Calculated properties

cubic Cs2HgTe [Fm-3m] by r²SCANh -> cell volume per atom 45.5 Å³/atom